Calculated properties

At the RPBE level, a vacancy on the Ni sublattice in Ni5Al3 (space group Cmmm, No. 65) (a < b setting) (remark: the same calculation in r2SCAN missed its lab check on diffusion in compounds) shows an effective energy of formation of the defect at 300 °C, stoichiometric crystal of 0.94 eV.

According to PBEsol, interstitial Zr in Al3Zr (space group Pm-3m, No. 221) (remark: not checked against measurements) has an effective energy of formation of the defect at 300 °C, stoichiometric crystal of 3.54 eV.

According to RPBE, Si_W-V_W pair in W5Si3 (space group I4/mcm, No. 140) (remark: the same calculation in r2SCAN missed its lab check on diffusion in compounds) has an effective energy of formation of the defect at 300 °C, stoichiometric crystal of 2.39 eV.

At the PBEsol level, the Y vacancy on Si/Y-terminated CrB-type YSi(001) (ideal cut) (remark: not checked against measurements; this ideal face wouldn't be stable in equilibrium) shows an effective formation energy with chemical potentials set by the stoichiometric bulk crystal at 300 °C of 1.12 eV.

At the RPBE level, the Hf adatom on the Hf/Si-terminated (001) surface of C49 HfSi2 (ideal truncation of the bulk crystal) (remark: not checked against measurements; its lowest form is Hf on Si's site plus Si adatom; uses lower magnetic states in which it wasn't relaxed; this ideal face wouldn't be stable in equilibrium) shows an effective formation energy with chemical potentials set by the stoichiometric bulk crystal at 300 °C of 2.07 eV.

According to r²SCAN, a vacancy on the Rh sublattice in RhAl (space group Pm-3m, No. 221) (remark: this method missed its lab check on diffusion in compounds) has an effective energy of formation of the defect at 300 °C, stoichiometric crystal of 0.84 eV.

At the r²SCAN level, a vacancy on the Ru sublattice in Ru2Si (space group Pnma, No. 62) (remark: this method missed its lab check on diffusion in compounds) shows an effective energy of formation of the defect at 300 °C, stoichiometric crystal of 1.48 eV.

According to RPBE, the Si vacancy on the Si-terminated C40-VSi2(10-12) surface (unreconstructed, termination with the lowest surface energy) (remark: not checked against measurements; uses lower magnetic states in which it wasn't relaxed; this ideal face wouldn't be stable in equilibrium) has an effective formation energy with chemical potentials set by the stoichiometric bulk crystal at 300 °C of 0.67 eV.

At the r²SCAN level, the Si vacancy on Mo/Si-terminated A15 Mo3Si(100) (unreconstructed, termination with the lowest surface energy) (remark: not checked against measurements) shows an effective formation energy with chemical potentials set by the stoichiometric bulk crystal at 300 °C of 2.97 eV.

At the RPBE level, Ca_Al-V_Al pair in Al4Ca (space group I4/mmm, No. 139) (remark: the same calculation in r2SCAN missed its lab check on diffusion in compounds) shows an effective energy of formation of the defect at 300 °C, stoichiometric crystal of 2.05 eV.

At the RPBE level, the Ni adatom on the Ni/Si-terminated L1_2 Ni3Si(110) surface (unreconstructed, termination with the lowest surface energy) (remark: not checked against measurements; uses lower magnetic states in which it wasn't relaxed) shows an effective formation energy with chemical potentials set by the stoichiometric bulk crystal at 300 °C of 0.30 eV.

At the PBEsol level, a vacancy on the Ni sublattice in NiSi (space group Pnma, No. 62) (remark: the same calculation in r2SCAN missed its lab check on diffusion in compounds) shows an effective energy of formation of the defect at 300 °C, stoichiometric crystal of 1.31 eV.

According to r²SCAN, interstitial Si in TiSi2 (space group Fddd, No. 70) (lattice parameters ordered a < b < c) (remark: not checked against measurements) has an effective energy of formation of the defect at 300 °C, stoichiometric crystal of 2.34 eV.

At the RPBE level, Re_Al-V_Al pair in Al6Re (space group Cmcm, No. 63) (remark: the same calculation in r2SCAN missed its lab check on diffusion in compounds) shows an effective energy of formation of the defect at 300 °C, stoichiometric crystal of 2.91 eV.

At the RPBE level, the Mo vacancy on Al-terminated C2/m Al8Mo3(100) (ideal cut, lowest-energy termination, cell with β = 101°) (remark: not checked against measurements; uses lower magnetic states in which it wasn't relaxed) shows an effective formation energy with chemical potentials set by the stoichiometric bulk crystal at 300 °C of 0.49 eV.

According to r²SCAN, Al vacancy in PtAl (space group P213) (remark: this method missed its lab check on diffusion in compounds) has an effective energy of formation of the defect at 300 °C, stoichiometric crystal of 1.65 eV.

At the RPBE level, the Al vacancy on Al/Cu-terminated D513 Cu2Al3(11-20) (ideal truncation of the bulk crystal) (remark: not checked against measurements; this ideal face wouldn't be stable in equilibrium) shows an effective formation energy with chemical potentials set by the stoichiometric bulk crystal at 300 °C of 0.57 eV.

At the RPBE level, the Co vacancy on Si-terminated fluorite CoSi2(111) (ideal cut, lowest-energy termination) (remark: not checked against measurements; this ideal face wouldn't be stable in equilibrium) shows an effective formation energy with chemical potentials set by the stoichiometric bulk crystal at 300 °C of 0.13 eV.

At the PBEsol level, the Al adatom on Al-terminated D513 Ni2Al3(10-11) (unreconstructed, termination with the lowest surface energy) (remark: not checked against measurements) shows an effective formation energy with chemical potentials set by the stoichiometric bulk crystal at 300 °C of 0.22 eV.

According to r²SCAN, the Al adatom on Al/Hf-terminated CrB-type HfAl(001) (ideal cut) (remark: not checked against measurements; uses lower magnetic states in which it wasn't relaxed; this ideal face wouldn't be stable in equilibrium) has an effective formation energy with chemical potentials set by the stoichiometric bulk crystal at 300 °C of -0.24 eV.

According to PBEsol, a vacant Ir site at the Si-terminated (011) facet of IrSi (structure type MnP) (unreconstructed, termination with the lowest surface energy) (remark: not checked against measurements; the perfect crystal would probably distort at 0 K; the crystal distorts easily, so it may depend on the cell; may not be converged with the cell's size) has an effective formation energy with chemical potentials set by the stoichiometric bulk crystal at 300 °C of 1.54 eV.

At the RPBE level, the Si vacancy on the Si/Zr-terminated (211) surface of CuAl2-type Zr2Si (unreconstructed, termination with the lowest surface energy) (remark: not checked against measurements; this ideal face wouldn't be stable in equilibrium) shows an effective formation energy with chemical potentials set by the stoichiometric bulk crystal at 300 °C of 0.78 eV.

At the r²SCAN level, the Si adatom on Lu/Si-terminated CrB-type LuSi(001) (ideal cut) (remark: not checked against measurements; this ideal face wouldn't be stable in equilibrium) shows an effective formation energy with chemical potentials set by the stoichiometric bulk crystal at 300 °C of -0.07 eV.

At the PBEsol level, substitutional Al on the V sublattice paired with a single V vacancy in Al3V (space group I4/mmm, No. 139) (D0_22 structure) (remark: the same calculation in r2SCAN missed its lab check on diffusion in compounds; uses lower magnetic states in which it wasn't relaxed) shows an effective energy of formation of the defect at 300 °C, stoichiometric crystal of 3.07 eV.

At the r²SCAN level, the Ni adatom on Ni/Si-terminated fluorite NiSi2(110) (ideal cut) (remark: not checked against measurements; which defect holds an off-stoichiometry is unsure; this ideal face wouldn't be stable in equilibrium) shows an effective formation energy with chemical potentials set by the stoichiometric bulk crystal at 300 °C of 1.56 eV.

According to r²SCAN, the Nb vacancy on Al/Nb-terminated D022 Al3Nb(112) (ideal truncation of the bulk crystal) (remark: not checked against measurements; uses lower magnetic states in which it wasn't relaxed) has an effective formation energy with chemical potentials set by the stoichiometric bulk crystal at 300 °C of 0.39 eV.

At the r²SCAN level, Y vacancy in Al3Y (space group P63/mmc) (remark: this method missed its lab check on diffusion in compounds) shows an effective energy of formation of the defect at 300 °C, stoichiometric crystal of 1.74 eV.

At the r²SCAN level, Mo_Al-V_Al pair in Mo3Al (space group Pm-3n, No. 223) (remark: this method missed its lab check on diffusion in compounds) shows an effective energy of formation of the defect at 300 °C, stoichiometric crystal of 4.43 eV.

At the r²SCAN level, interstitial Al in ZrAl (space group Cmcm, No. 63) (remark: not checked against measurements) shows an effective energy of formation of the defect at 300 °C, stoichiometric crystal of 2.68 eV.

At the PBEsol level, the Ca surface vacancy on CrB-structured CaSi(110) with Ca termination (unreconstructed, termination with the lowest surface energy) (remark: not checked against measurements; uses lower magnetic states in which it wasn't relaxed; this ideal face wouldn't be stable in equilibrium) shows an effective formation energy with chemical potentials set by the stoichiometric bulk crystal at 300 °C of 0.13 eV.

At the PBEsol level, the surface vacancy V_Cu on Al/Cu-terminated CuAl(001) (C2/m structure) (ideal surface cut, minimum-energy termination, setting with β = 125°) (remark: not checked against measurements) shows an effective formation energy with chemical potentials set by the stoichiometric bulk crystal at 300 °C of 0.16 eV.

According to RPBE, an adsorbed Ca atom on the mixed Ca/Si termination of R-3m CaSi2(11-20) (surface reconstructed within the as-cleaved cell, lowest-energy structure found) (remark: not checked against measurements; its lowest form is Si vacancy plus Si adatom plus Ca adatom; may include the magnetism of the slab's underside; uses lower magnetic states in which it wasn't relaxed; this form of the face wouldn't be stable in equilibrium) has an effective formation energy with chemical potentials set by the stoichiometric bulk crystal at 300 °C of 0.50 eV.